Simulation summary

| crystal | symmetry | method | in-plane electron effective mass m*ab [m_e] | me*[001] [m_e] |
|---|---|---|---|---|
| CdTcF6 | R-3 | r2SCAN | 4.2 | 4.0 |